DFT results

PBEsol (partly with r²SCAN force constants) + T-matrix and Boltzmann transport predicts that As substituting for N in wurtzite indium nitride (space group P6₃mc, No. 186) (charge state 0, defect concentration 1×10²⁰ cm⁻³, orientational average) (remark: the same calculation in r2SCAN missed its lab check; the host's gap nearly or wholly closes in this functional) has a lattice thermal conductivity κL at 300 K in the mass-only approximation for defect scattering of 90.8 W/mK and a κL (300 K, defect IFC perturbation only) of 59.2 W/mK.